First-principles data

Crystal	Symmetry	System	experimental value	Theory	Remark	Result
SnS3	#11	-	-	r2SCAN+rVV10	-	magnetic moment 0.0 μ_B/atom
FeSi	P21/c	(010) surface	-	r2SCAN meta-GGA	-	specific surface energy 1.9 J m-2
Hf3V8Mn	#115	double counting: fixed, bands: r2scan, kelvin: 600	-	r2SCAN+DMFT at 600 K with a fixed double counting	-	smaller of the magnetic-ion shares of the valence and conduction band edge states in DMFT, taken as 0 when no gap exists or a wide band sets it 0.00 %
InSe	#12	(100) surface	-	r2SCAN+rVV10	-	ionisation energy 5.6 eV
MgSc2S4	#36	-	-	r2SCAN meta-GGA	-	B0 82 GPa
Fe3CoAl6	#123	(001) surface	-	r2SCAN meta-GGA	-	specific surface energy 1.6 J m-2
Fr3RbPt2BiSb3	#6	(301) surface	-	r2SCAN+rVV10	perhaps lowered by a distortion	specific surface energy 0.4 J m-2
La3LuO6	#148	-	-	r2SCAN meta-GGA	-	calculated lowest direct bandgap 4.14 eV
CrO2	#59	-	CrO2 (P42/mnm): density = 4.8 g/cm³ (powder), cohesive energy = 5.16 eV per atom	r2SCAN+rVV10	-	calculated density 4.51 g/cc; energy relative to the most stable decomposition products 179 meV per atom; cohesive energy Ec 5.21 eV/atom
Ca2ZrS4	Pnma	(001) surface	-	r2SCAN+rVV10	-	specific surface energy 0.9 J m-2
ZrNbWN5	P-1	-	-	r2SCAN meta-GGA	-	calculated density 6.78 g/cc; cohesive energy Ec 6.48 eV/atom
alpha-NiS	#194	-	-	r2SCAN+rVV10	-	magnetic moment 0.0 μ_B/atom